Within Meep, on r²SCAN with the gap of HSE06, Al₃BC₃ (P6₃/mmc, hexagonal) is found to have a WGP extinction ratio at 248 nm of 29.9 dB and a WGP transmittance at 248 nm of 32 %.
GaMn₅ (Cmmm, orthorhombic) was studied in Meep, on r²SCAN, where its WGP extinction ratio at 248 nm equals 30.4 dB and its WGP transmittance at 248 nm equals 49 %.
Zr6FeTe2 (P-62m) was studied in Meep, on r²SCAN, where its WGP extinction ratio at 248 nm equals 27.5 dB and its WGP transmittance at 248 nm equals 46 %.
In₂Pd₂Ba (P4/nmm, tetragonal) was studied in Meep, on r²SCAN, where its WGP extinction ratio at 248 nm equals 14.9 dB and its WGP transmittance at 248 nm equals 39 %.
Ga₂Co₅Fe (P4/mmm, tetragonal) was studied in Meep, on r²SCAN, where its WGP extinction ratio at 248 nm equals 24.9 dB and its WGP transmittance at 248 nm equals 44 %.
Zr₄MgN₅ (C2/m, monoclinic) was studied in Meep, on r²SCAN, where its WGP extinction ratio at 248 nm equals 20.5 dB and its WGP transmittance at 248 nm equals 53 %.
AlNi₃O₆ (R3, rhombohedral) was studied in Meep, on r²SCAN, where its WGP extinction ratio at 248 nm equals 15.3 dB and its WGP transmittance at 248 nm equals 41 %.
V₃BaO₈ (P2₁/m, monoclinic) was studied in Meep, on r²SCAN+U with the gap of HSE06, where its WGP extinction ratio at 248 nm equals 10.1 dB and its WGP transmittance at 248 nm equals 69 %.